According to DFT-r2SCAN, AuCuF₄ in P1̄, #2 has a hydrostatic pressure coefficient of the energy gap of 6.3 meV/GPa, a calculated band gap volume deformation potential of -0.18 eV, a calculated derivative of the smallest direct gap with respect to ln V of 0.39 eV, a d ln M/d ln V of 0.01 and a bulk modulus (K) of 28.5 GPa.
According to DFT-r2SCAN, NaB(OH)₄ (sodium tetrahydroxoborate) in P2₁2₁2₁, #19 has a formation energy per atom of -1.62 eV atom⁻¹. In the lab, NaB(OH)4 (P-1) shows a formation enthalpy of -378 kcal/mol (298 K).
At the DFT-r2SCAN level, BiRh₂Y₂ in P4/mbm, #127 shows a Fermi-level DOS including spin-orbit effects of 0.58 per eV per atom.
At the DFT-r2SCAN level, Ca₂Ga₆Sr in P6/mmm, #191 shows an Im ε_inter at ħω = 0.5 eV of 16, an Im ε_inter at ħω = 0.75 eV of 17, an Im ε_inter at ħω = 1 eV of 17, an Im ε_inter at ħω = 1.25 eV of 11, an Im ε_inter at ħω = 1.5 eV of 6.4 and an Im ε_inter at ħω = 2 eV of 21.
At the r2SCAN+rVV10 level, C₇H₈O in P2₁, #4 shows a hole effective mass along the b axis of 0.96 m_e and a hole eff. mass (2° from a) of 14 m_e.
At the DFT-r2SCAN level, P₂Pt₂SrY in P3̄m1, #164 shows an average volume per atom of 20.5 Å³/atom.
According to DFT-r2SCAN, Au₅Cu₅Pd₂ in C2/m, #12 has an average volume per atom of 14.7 Å³/atom.
According to DFT-r2SCAN, AuMo₂Nb₃ in P4/mmm, #123 has an average volume per atom of 17.1 Å³/atom.
At the r2SCAN+U level, GaMgO₄Ti in P4₁22, #91 shows a distance to the convex hull of 30 meV per atom and a mass per unit volume of 4.62 g/cc.
At the DFT-r2SCAN level, Ag₂CuSe₄Si in I4̄, #82 shows an Ag 4d partial density of states at the Fermi level per eV per Ag atom of 0.51, a Cu 3d partial density of states at the Fermi level per eV per Cu atom of 1.40, a Si 3p partial density of states at the Fermi level per eV per Si atom of 0.051 and a Se 4p partial density of states at the Fermi level per eV per Se atom of 1.26.
According to DFT-r2SCAN, AgHfZn₁₄ in Amm2, #38 has an unscreened plasma frequency of 4.82 eV, an RMS Fermi velocity of 7.59 ×10⁵ m/s, a resistivity–mean free path product (ρλ) of 17.7 ×10⁻¹⁶ Ω m², a smallest principal plasma frequency of 4.44 eV, a Drude plasma energy (maximum over directions) of 5.23 eV and a product of bulk resistivity and mean free path (ρ0λ) along the optimal axis of 16.5 ×10⁻¹⁶ Ω m².
At the DFT-r2SCAN level, CuLaPt₂Ti in I4̄m2, #119 shows an interband ε2 averaged over 800–2500 nm of 39.
According to DFT-r2SCAN, GaGeSc in Cmmm, #65 has a reflectance at 450 nm of 58 %, a reflectance at 550 nm of 58 %, a reflectance at 633 nm of 62 % and a reflectance at 650 nm of 62 %.
According to DFT-r2SCAN, GdSiTc in P4/nmm, #129 has a magnetization M of 0.00 μB per atom.
According to DFT-r2SCAN, PtAuZn2 in Pmmm has an unscreened plasma frequency of 7.59 eV, an RMS Fermi velocity of 11.2 ×10⁵ m/s, a resistivity–mean free path product (ρλ) of 10.5 ×10⁻¹⁶ Ω m², a smallest principal plasma frequency of 6.41 eV, a Drude plasma energy (maximum over directions) of 9.10 eV and a product of bulk resistivity and mean free path (ρ0λ) along the optimal axis of 7.62 ×10⁻¹⁶ Ω m².
At the DFT-r2SCAN level, Ag₂AlGaO₄ in I4̄, #82 shows a shear modulus of elasticity of 21.2 GPa, a modulus of elasticity in tension of 60.0 GPa, a Poisson's coefficient ν of 0.42, a mass per unit volume of 5.97 g/cc, a bulk modulus (K) of 118 GPa and a universal anisotropy index A^U of 0.64.